DFT results

Within r²SCAN, NaMn3O6(1 0 0) [C2/m] (d_slab = 9.4 Å) is found to have an E_vac − E_F of 5.9 eV.
Within PBEsol, the (11-20) surface of BaZn2Al [R3m] (8.7 Å film) is found to have an E_vac − E_F of 3.0 eV.
The (100) surface of NaCa3Bi2H [Immm] (11.5 Å film) was studied in LDA, where its E_vac − E_F equals 2.8 eV.
Within HSE06, Ir5Pt(1 1 0) [P4/mmm] (d_slab = 5.8 Å) is found to have an E_vac − E_F of 5.5 eV.
A slab model of the (110) surface of CaYS2 (~11 Å slab cut parallel to {100} of the cubic parent structure, with Ba occupying the outermost Ca sites) was studied in SOGGA (remark: doubtful), where its E_vac − E_F equals 2.1 eV.
WNi2(10-10) [P6/mmm] (d_slab = 14.0 Å) was studied in HSE06, where its E_vac − E_F equals 4.9 eV.
Hf2NbVN4(0 1 0) [Cm] (d_slab = 4.7 Å) was studied in PBEsol, where its E_vac − E_F equals 3.7 eV.
Pt2Au2Cu3(0 0 1) [P-1] (d_slab = 12.3 Å) was studied in r2SCAN+SOC, where its E_vac − E_F equals 5.1 eV.
CoPt2Pd(1 1 0) [P4/mmm] (d_slab = 5.7 Å) was studied in HSE06 (remark: doubtful: the run may have ended in a false, metastable or unconverged electronic or spin state), where its E_vac − E_F equals 4.9 eV.
Within r²SCAN, the (100) surface of VPd2 [Immm] (6.7 Å film) (remark: doubtful) is found to have an E_vac − E_F of 4.3 eV.
Ba2Mg3Pt2(1 1 0) [C2/m] (d_slab = 8.0 Å) was studied in WC, where its E_vac − E_F equals 2.5 eV.
ZrCu3(0001) [P6_3/mmc] (d_slab = 6.3 Å) was studied in HISS, where its E_vac − E_F equals 4.1 eV.
Within HISS, As replacing Te (next to 2 Mn and 1 Ti) in a sheet of Ti2MnTe6 (1 in every 18 substituted) is found to have an E_vac − E_F of 5.4 eV.
The (001) surface of AgAl [Fd-3m] (8.0 Å film) was studied in MS-PBEl, where its E_vac − E_F equals 4.3 eV.
Ti2CoGa3(10-10) [P6_3/mmc] (d_slab = 4.3 Å) was studied in PBEsol, where its E_vac − E_F equals 3.9 eV.
Within MS1, a (110) film of Mg4In3Ga2 (about 8 Å thick (on the ordered crystal's own axes), with Hg for the outermost In) is found to have an E_vac − E_F of 3.8 eV.
Within optB88-vdW, Ba3In2Bi4(0 1 0) [C2/m] (d_slab = 4.9 Å) is found to have an E_vac − E_F of 3.2 eV.
Within r2SCAN+D3(BJ)-ATM+SOC, CaSc4Ga5(1 1 0) [P4/mmm] (d_slab = 9.5 Å) is found to have an E_vac − E_F of 3.6 eV.
The (001) surface of Rh5CuAl6 [Immm] (6.4 Å film) was studied in rev-vdW-DF2, where its E_vac − E_F equals 5.0 eV.
Within HSE12s, a sheet of TaWMo3S10 [Cm] (2 layers) is found to have an E_vac − E_F of 6.1 eV.
V3CoNi2(1 0 1) [P4/mmm] (d_slab = 9.8 Å) was studied in r²SCAN, where its E_vac − E_F equals 4.4 eV.
Within LDA, Ru4Ni(0 1 0) [Immm] (d_slab = 5.5 Å) is found to have an E_vac − E_F of 4.9 eV.
BaY2S3(10-10) [P-3m1] (d_slab = 3.4 Å) was studied in PBEsol, where its E_vac − E_F equals 3.7 eV.
Within HSE06, Zr(1 1 0) [Fm-3m] (d_slab = 14.2 Å) is found to have an E_vac − E_F of 3.2 eV. Experiment gives Zr (phase not stated) a work function of 4.12 eV (Richardson value, thermionic emission).